Simulation summary

1. tetragonal ordered Rb0.5Li0.5GaS2 [#82]: GAM effective mass of electrons 0.38 m_0
2. rhombohedral CaMgBiI [#166]: r2SCAN+D3(BJ) effective mass of electrons 0.37 m_0
3. tetragonal MgPbC4N4S4 [#82]: r²SCAN (remark: doubtful) effective mass of electrons 2.12 m_0
4. rhombohedral LaAsO3 [#160]: AM05 effective mass of electrons 1.25 m_0
5. cubic Sn3P4 [#215]: LDA effective mass of electrons 0.27 m_0
6. Li2SrCaAs2 [P-3m1]: TASK effective mass of electrons 0.50 m_0
7. hexagonal Ba2SrCl6 [#189]: PBEsol effective mass of electrons 0.58 m_0
8. monoclinic ordered BeZnSe0.5S1.5 [#8]: PBEsol (remark: doubtful) effective mass of electrons 0.40 m_0
9. monoclinic ordered RaSr0.5Ca0.5Br4 [#12]: SG4 effective mass of electrons 0.31 m_0
10. tetragonal InGa2P2As [#119]: BEEF-vdW effective mass of electrons 0.04 m_0
11. cubic FrCdCl3 [#221]: PBEsol+SOC effective mass of electrons 0.23 m_0
12. monoclinic K2HgSiS3Se [#8]: HSE06 effective mass of electrons 0.26 m_0
13. SbPO4 [Cmcm]: PBEsol+D3 effective mass of electrons 0.54 m_0
14. orthorhombic ordered PbS0.75Se0.25 [#47]: HISS+SOC (remark: doubtful: the gap is so narrow that the bands may be inverted) effective mass of electrons 0.08 m_0
15. tetragonal KCl2F [#123]: TASK effective mass of electrons 0.67 m_0
16. tetragonal RbAlTe2 [#140]: SG4 effective mass of electrons 0.34 m_0
17. monoclinic ordered SnS0.4Te0.6 [#8]: r²SCAN (remark: doubtful) effective mass of electrons 0.15 m_0
18. rhombohedral Pb4CdSe5 [#166]: PBEsol (remark: doubtful: the gap is so narrow that the bands may be inverted) effective mass of electrons 0.11 m_0
19. rhombohedral MgSiS3 [#148]: r2SCAN+D3(BJ) effective mass of electrons 0.51 m_0
20. rhombohedral ordered In0.8Al0.2Sb [#160]: HISS effective mass of electrons 0.05 m_0
21. tetragonal MgAg2SiSe4 [#82]: r²SCAN effective mass of electrons 0.17 m_0
22. half-Heusler HfRhAs: PBEsol effective mass of electrons 0.18 m_0
23. monoclinic ordered PbSe0.5S0.5 [#12]: optB86b-vdW (remark: doubtful) effective mass of electrons 0.14 m_0
24. trigonal ordered K0.5Li0.5BeBi [#164]: PBEsol effective mass of electrons 0.09 m_0